First-principles data

We ran HSE on LuCrO3 (Pnma) and found that its computed bandgap is 4.5 eV.
When BaSrSiO4 (P21/m) is calculated with HSE, the computed bandgap is 6.5 eV.
We ran HSE on augelite Al2(PO4)(OH)3 and found that its computed bandgap is 7.4 eV.
When Se (elemental selenium) (R-3) is calculated with HSE, the computed bandgap is 2.0 eV. Experiment gives Se (R-3) a band gap of 1.9 eV (rhombohedral (Se6 rings)).
When K2Sn2S5 (C2/c) is calculated with HSE, the computed bandgap is 2.4 eV. Experiment gives it a band gap of 2.36 eV (monoclinic).
When Li2Mg3Si2 (R-3m) is calculated with HSE, the computed bandgap is 0.0 eV.
When RbN2 (Immm) is calculated with r²SCAN, the computed bandgap is 0.0 eV.
We ran r²SCAN+rVV10 on Sr2Se3 (P-1) and found that its computed bandgap is 1.4 eV.
We ran HSE on K2WO4 (potassium orthotungstate) (C2/m) and found that its computed bandgap is 6.2 eV.
When half-Heusler TaRhSn is calculated with evGW0, the computed bandgap is 1.4 eV.
When Ca3Co2O7 (Cmc21) is calculated with r²SCANh, the computed bandgap is 1.6 eV.
When Sc4SiS2 (Cmmm) is calculated with r²SCAN, the computed bandgap is 0.0 eV.